DFT results

According to PBEsol, CaCu2In [#123] has a formation energy per atom of 0.01 eV per atom.
At the PBEsol level, In2MnZnF6 [#225] shows a formation energy per atom of -1.98 eV per atom.
At the PBEsol level, PbHg2ZnS4 [R3m] shows a formation energy per atom of -0.34 eV per atom.
According to WC, ordered LaIn0.5Ga0.5 [#123] has a formation energy per atom of -0.52 eV per atom.
At the SCAN+rVV10 level, LaIr2B2N [#139] shows a formation energy per atom of -1.11 eV per atom.
According to PBEsol, AgInS2O8 [#12] has a formation energy per atom of -1.33 eV per atom.
According to r²SCAN+SOC, Tl2SnZn2Te4 [#12] has a formation energy per atom of -0.35 eV per atom.
According to PBEsol, Nb2PtAl3 [#194] has a formation energy per atom of -0.69 eV per atom.
According to rVV10, Li2TiI6 [R-3] has a formation energy per atom of -1.29 eV per atom.
According to r²SCAN+rVV10, TiPd2In [#225] (remark: doubtful: it includes the strain energy of another functional's geometry) has a formation energy per atom of -0.63 eV per atom.
At the r²SCAN+rVV10 level, Pb5C4Ge [I-4m2] (remark: doubtful: it includes the strain energy of another functional's geometry) shows a formation energy per atom of 1.23 eV per atom.
According to SCAN+rVV10, Ti2Co [#140] has a formation energy per atom of -0.27 eV per atom.
At the PBEsol level, RbKCa2Sb2 [#99] shows a formation energy per atom of -0.81 eV per atom.
According to MS-PBEl, Sr2CaNi3Si6 [#12] has a formation energy per atom of -0.47 eV per atom.
According to BLYP, KRhS2 [#166] (remark: doubtful: it includes the strain energy of another functional's geometry) has a formation energy per atom of -0.85 eV per atom.
According to vdW-DF-cx, LaYTl2Te4 [#10] (remark: doubtful: it includes the strain energy of another functional's geometry) has a formation energy per atom of -1.11 eV per atom.
According to PBEsol, AuPd2Sn2Sb [R-3m] has a formation energy per atom of -0.25 eV per atom.
According to r2SCAN, Ir2CuAl [Fm-3m] has a formation energy per atom of -0.41 eV per atom.
According to PBEsol, YTaAl [#129] has a formation energy per atom of -0.19 eV per atom.
At the r2SCAN level, Cd2Zn4S3Te3 [P3m1] shows a formation energy per atom of -0.66 eV per atom.
At the HSE06 level, B20 RuGe shows a formation energy per atom of -0.46 eV per atom.
According to HSE06, LiHfPtTl [F-43m] has a formation energy per atom of -0.66 eV per atom.
According to SG4, BaSr2CaSeS3 [Pm] (remark: doubtful: it includes the strain energy of another functional's geometry) has a formation energy per atom of -2.01 eV per atom.
At the HSE06+D3(BJ) level, KSnFI2 [#11] shows a formation energy per atom of -1.75 eV per atom.
At the TM level, NaTlAu2Te2 [P-3m1] shows a formation energy per atom of -0.27 eV per atom.
At the MACE-MPA-0 (machine-learned potential) level, BaSrTiSeS3 [P21] shows a formation energy per atom of -1.77 eV per atom.
According to r²SCAN-L, Nb6WPt [#139] has a formation energy per atom of -0.15 eV per atom.
According to MACE-MPA-0 (machine-learned potential), MgScNO [P4/mmm] has a formation energy per atom of -2.33 eV per atom.
At the PET-OMAD-S (machine-learned potential) level, MgWRh2 [P4/mmm] shows a formation energy per atom of -0.32 eV per atom.
According to SevenNet-l3i5 (machine-learned potential), Zr3PbO8 [#121] has a formation energy per atom of -2.67 eV per atom.
According to LDA, ordered In0.8Al0.2Sb [#119] (remark: doubtful: it includes the strain energy of another functional's geometry) has a formation energy per atom of -0.08 eV per atom.
At the HSE06+D3(BJ) level, Cu2SbAsS8 [#5] shows a formation energy per atom of -0.02 eV per atom.